{"compound": "CaHI", "space_group": "P4/nmm", "method": "derived from a calculation of effective masses (r2SCAN on HSE06+D3's structure, without spin-orbit coupling)", "average in-plane hole effective mass (r2SCAN) [mₑ]": 1.80}
{"compound": "BiSI", "space_group": "P3m1", "method": "derived from a calculation of effective masses (r2SCAN on HSE06+D3's structure, without spin-orbit coupling)", "average in-plane hole effective mass (r2SCAN) [mₑ]": 0.77}